With DD-PBE0 on HSE06 geometries, we obtain for S at a substitutional site (SSi) in silicon (charge +1, spin 1/2, about Td symmetry, nucleus: Si with 3 Si at 2.34 Å and 1 S at 2.44 Å, with the most spin, mean of 4 alike) (remark: the isotropic part lacks core polarization) a ²⁹Si a_iso of -22.6 MHz and a silicon-29 dipolar hyperfine coupling constant (A∥ − A_iso)/2 of -11.5 MHz. Calculations on a C–N defect pair (CN–NO) in sinoite (disilicon dinitride oxide) (charge +2, atom: Si with 3 N at 1.65 to 1.76 Å and 1 C at 1.80 Å, 1.8 Å from the defect) with PBEsol ΔSCF on r²SCAN geometries (remark: such values missed their lab check; the frozen core may make Si's shifts 10 to 20% too large; less sure, as charge may have moved towards the hole) yield a Si 2p core-level binding energy shift from the defect-free crystal of 0.98 eV. Calculations on Sc at the Bi position (ScBi) in rhombohedral bismuth telluride (at the chemical-potential limit giving the lowest formation energy, Δμ(Sc) = -2.94 eV, Δμ(Bi) = 0 eV (elemental references)) with r²SCAN+rVV10 with HSE06 band edges (remark: not checked against measurements) yield a formation energy at the VBM for charge state +2 of 0.91 eV, a formation energy at the VBM for charge state 0 of 0.19 eV and a formation energy (EF = Eg/2) of 0.19 eV. Calculations on a Zn atom (bonded to 3 O and 1 H; to 4 O without the defect; 1.79 Å from the defect) at an O vacancy holding one H (charge +1; as H on metal; the missing O was bonded to 5 Zn; nearest metals Zn at 1.9 Å, Zn at 2.3 Å, Zn at 2.3 Å, Zn at 2.4 Å and Zn at 2.7 Å) in gallium zinc oxide (amorphous, 1 Ga per 5 Zn) with LAK on r²SCAN geometries (remark: such values missed their lab check; a learned potential made the glass) yield a ⁶⁷Zn quadrupolar coupling constant C_Q of 26.0 MHz. With optB88-vdW//rev-vdW-DF2, we obtain for WBr5* → WBr4* + Br* on I-precovered, Si-terminated tetragonal WSi2(112) (5.6 I/nm²) (surface cell area 1.24 nm²) (remark: the same calculation in rev-vdW-DF2 missed its lab check on clean surfaces' barriers; the surface itself rearranges; the layer has a lower arrangement that the search missed; the layer rearranges into a higher form than its reference, and a lower one may exist; may include a further rebuilding of the surface) an intrinsic activation energy of the surface step, from the adsorbed reactant of 0.46 eV. Calculations on TiSi2(131) (C54 structure) with mixed Si/Ti termination and subsurface interstitial H (a < b < c axes, 1.4 H atoms/nm² coverage, favoured site 2.15 to 4.3 Å below the surface) with rev-vdW-DF2 yield a frozen-host frequency of the lowest-lying of the three vibrational modes of the hydrogen atom of 564 1/cm, a wavenumber ν̃ of the second highest of three localised hydrogen vibrations in a static lattice of 1049 1/cm and a largest of the three hydrogen vibration frequencies in the rigid-lattice approximation of 1444 1/cm. Calculations on Co at the Ga position (CoGa) in gallium nitride (charge +1, spin 5/2, about C3v symmetry, nucleus: Ga with 4 N at 1.93 to 1.99 Å, 3.19 Å from the atom with the most spin, mean of 3 alike) with PBEsol on HSE06 geometries (remark: the isotropic part lacks core polarization) yield an isotropic hyperfine parameter a(⁶⁹Ga) of -1.53 MHz and a b(⁶⁹Ga) (axial hf term, A∥ = a + 2b) of 2.05 MHz. With LAK on r²SCAN geometries, we obtain for an O atom (bonded to 2 In and 1 Ga; 3.36 Å from the defect) at an O vacancy (charge 0; the missing O was bonded to 2 Ga and 1 Zn; nearest metals Ga at 1.3 Å, Zn at 1.9 Å, Ga at 2.7 Å, Zn at 2.8 Å and In at 3.4 Å) in a-InGaZnO (In:Ga:Zn = 2:1:2) (remark: such values missed their lab check; a learned potential made the glass; includes a lasting rearrangement of the glass) a nuclear quadrupole coupling constant C_Q of ¹⁷O of 6.33 MHz. Calculations on a C atom (bonded to 3 H and C; one of 3 alike) of intact adsorbed dicobalt hexacarbonyl tert-butylacetylene on hydroxylated monoclinic HfO2(-111) surface (2.3 terminal OH/nm², 2.3 bridging OH/nm²) (coverage 0.76 × 10¹⁴ cm⁻²) with r²SCAN on r²SCAN+rVV10 geometries (remark: less sure, as electrons probably drifted into a level that the hole pulls down) yield a Bader charge of C with the core hole (hole charge included) of -1.06 e and an increase in the adsorbate's Bader electron population with the core hole (an overestimate of the charge transfer) of 0.07. With PBEsol on r²SCAN geometries, we obtain for zirconium disilicide (Cmcm) a formation enthalpy of -0.76 eV atom⁻¹. Experimentally, it has a formation enthalpy of -159.4 kJ/mol, or -0.5507 eV/atom (orthorhombic, 298 K). Calculations on Al on Si's site next to O on C's site in 4H-SiC (P63mc) (4H polytype, charge -1, on the Si site with 4 C at 1.88 to 1.89 Å and the C site with 4 Si at 1.88 to 1.90 Å, atom: Al with 1 O at 1.91 Å and 3 C at 1.97 to 2.02 Å, part of the defect) with HSE06 ΔSCF on r²SCAN geometries (remark: such values missed their lab check, which had only other elements) yield an Al 2p core-level shift with respect to Al_Si in the -1 charge state of 0.74 eV. With HSE, we obtain for an O vacancy near the interface of SiO2-on-Si(001) (structure model 3) (distance to interface 1 = 0.4 Å, in a-SiO2, Si coordination number 2) (remark: one site in one model; a metastable level; this method missed its lab check; includes rebonding) a vertical transition level relative to the Si valence band maximum, q = +2 → +1 of 0.48 eV, an E_relax after vertical transition (+2 → +1) of 0.21 eV and a mass-weighted displacement ΔQ between charge states +2 and +1 of 10.9 amu^½ Å. With HSE, we obtain for monoclinic (P21/c) HfO2 with La on 6.25% of cation sites and H on 3.12% of anion sites (relaxed lattice parameters and positions (zero stress), one Hf30La2O62H2 SQS, no configurational averaging) (remark: not checked against measurements) a calculated energy gap (counting any defect levels) of 5.77 eV. With r²SCAN, we obtain for Nb at the coincidence interface of Ru(0001) with Si-terminated 3C-SiC(111) (substituting on the most compressed Ru site, one solute atom per 0.76 nm², matched at 4:3 surface cells, rotated by 30°, SiC strained by 1.4% and 1.4%) (remark: not checked against measurements; an idealized interface, with no sites tried inside the SiC) an E_seg vs. substitutional solute in bulk Ru (E_seg < 0: segregation favored) of -0.01 eV. With ωB97M-V without VV10//ωB97X-D3(BJ), we obtain for gaseous YCl2(NHtBu) (name: (tert-butylamido)dichloroyttrium) (remark: not checked against measurements) a mean static electronic polarisability of 18.7 Å³. Calculations on Ga diffusing interstitially in zinc-blende boron nitride (path: the lowest for long-range travel, charge +1) with r²SCAN (remark: a rival form or path lies close; not checked against measurements) yield a migration volume ΔVm = ∂Em/∂P of 0.2 Å³, a strain derivative of the migration barrier for biaxial strain in the (001) plane (tensile positive), minimum over orientations of -70 meV/%, a dE_m/dε for in-plane biaxial strain, (001) plane (ε > 0 in tension, max. over orientations) of 106 meV/%, a min. dE_m/dε over orientations (uniaxial stress ∥ [110], tensile ε > 0) of -311 meV/% and a highest change in migration barrier per unit tensile strain over all orientations, uniaxial stress along [110] of 252 meV/%.